Calculated properties

r2SCAN+rVV10 run on adsorbate-free Mo(110), Si atom (bonded to 4 Mo of the surface) of reacted SiCl2 (split into Si (on Mo) and 2 × Cl (on Mo)), 0.89 nm⁻² coverage (remark: other products may be lower) finished: d_min(Si_ads–Mo_surf) = 2.43 Å, maximum Si–Mo bond distance to the substrate = 2.77 Å, z coordinate relative to the highest non-hydrogen atom of the slab without adsorbate = 1.8 Å